Calculated properties

At the CCSD(T)//ωB97X-D3(BJ) level, gaseous InCl(NEt2) (name: chloro(diethylamido)indium) (remark: not checked against measurements; the ion is at best metastable) shows an adiabatic ionization energy of 6.89 eV.